First-principles data

tetragonal Fe₈LaSi₅ (I4/mcm) | GGA-PBE | maximum local spin moment: 1.800 μ_B
cubic MgS (F4̄3m) | GGA-PBE | orientationally averaged electronic relative permittivity ε_r,∞: 4.064 | static refractive index n(0) averaged over directions: 2.016 | signed birefringence (n_ε − n_ω): 0.000 [observed: MgS (B1, Fm-3m): refractive index = 2.271 (at 589 nm); MgS (rock-salt, Fm-3m): electronic permittivity = 5.11]
rhombohedral Li₂ClI (R3̄m), -3.6% biaxial strain in the (10-10) plane, other dimensions held | HSE06@PBE | calculated direct band gap: 4.152 eV
Sn₂GeSe₆, 2D sheet, +6% biaxial strain in its plane | GGA-PBE | ionization potential (IP): 6.54 eV
sigma-phase AlTa₂, +0.5% uniaxial strain along [110] | EAM (force field) | atomic volume: 18.2 Å3/atom
GaAlNAs (Pmm2), on the lattice of GaAlNP | GGA-PBE | DOS(E_F): 0.149 states/eV per atom | average Fermi velocity: 3.347 10⁵ m/s
tetragonal InAlSb₂ (P4̄m2), +1.5% uniaxial strain along [001] | DFT-LDA | wavenumber of the lowest-lying optical phonon at the Brillouin zone centre (negative if imaginary): 48.18 cm^-1
HgZn3Te4 (P3m1) | GGA-PBE | atomic volume: 31.3 Å3/atom
rhombohedral Sr₂NCl (R3̄m) | PBE+D3(BJ) | calculated direct band gap: 1.894 eV
TaNb2MoC3 (R3m) | r2SCAN+SOC | DOS within ~0.2 eV of E_F: 0.212 states/eV per atom
Ga2S3 (R-3c) | GGA-PBEsol | calculated density: 4.362 g/cm3 | a-axis lattice constant: 6.124 Å | c-axis length: 16.57 Å | average distance from the Ga site to its 6 nearest neighbors: 2.455 Å [observed: Ga2S3 (α, monoclinic, Cc): density = 3.74 g/cm³]
In2GaSe2S2 (P3m1), at 2 GPa | PBE+D3(BJ) | atomic volume: 24.3 Å3/atom
monoclinic AlZn (Cm) | GGA-PBE | DOS within ~0.2 eV of E_F: 0.320 states/eV per atom
orthorhombic TaTi (Cmmm), +1% biaxial strain in the (001) plane | GGA-PBEsol | DOS within ~0.2 eV of E_F: 1.741 states/eV per atom | average Fermi velocity: 3.614 10⁵ m/s | energy relative to the unstrained structure: 2.140 meV per atom | mean in-plane stress (negative in compression): 1.849 GPa
monoclinic Pt₃IrSi₄ (Pm) | LAK | calculated bandgap: 0.00 eV
Al4N2PAs (Pm) | GGA-PBEsol | average distance from the Al site to the atoms in its nearest-neighbour shell: 2.063 Å
rhombohedral ReK₂Cl₃Br₃ (R3m), +4.5% shear strain between [0001] and [1-100] | GGA-PBEsol | maximum local spin moment: 2.324 μ_B
Ruddlesden-Popper ZrSr₂O₄ (I4/mmm), at 4 GPa | GGA-PBEsol | directional harmonic mean hole mass ⟨1/m_h*⟩⁻¹: 1.465 mₑ
monoclinic Bi₂Sn₂Ni₃ (Cm), at 3 GPa | GGA-PBEsol | DOS within ~0.2 eV of E_F: 0.425 states/eV per atom
orthorhombic TiHfPbSrO₆ (Pmmm), -1.5% biaxial strain in the (001) plane | DFT-LDA (remark: doubtful) | electron band mass: 0.70 mₑ
trigonal Zn₃SnO₄ (P3m1) | GGA-PBE | calculated bandgap: 0.00 eV
anti-Ruddlesden-Popper Sr₄Sb₂O | GGA-PBEsol | formation energy per atom: -1.62 eV atom⁻¹
tetragonal Fe₄ZrP₂ (P4₂/mnm) | GGA-PBE | formation energy per atom: -0.72 eV atom⁻¹
orthorhombic VHfAsP (Imm2) | vdW-DF-cx | DOS within ~0.2 eV of E_F: 0.778 states/eV per atom | average Fermi velocity: 1.965 10⁵ m/s | degree of spin polarisation around E_F: -14.01 % | maximum local spin moment: 0.367 μ_B